At the r²SCAN+rVV10 level, InBrF (space group #12) shows an electron effective mass along b of 0.46 m₀, an electron effective mass at 2° from [101̄] of 0.55 m₀ and an electron effective mass at 10° from [101] of 2.6 m₀.